We ran r2SCAN on HSE06 geometries on Al on Ga's site next to F on N's site in wurtzite GaN (P63mc) (charge +1, spin 1/2, about Cs symmetry, nucleus: N with 4 Ga at 1.91 to 1.97 Å, 3.75 Å from the atom with the most spin, mean of 2 alike) (remark: this charge is never the stable one) and found that its quadrupole coupling eQVzz/h of ¹⁴N is 0.53 MHz and its net spin on the atom (in its Voronoi cell) is 0.026 electrons.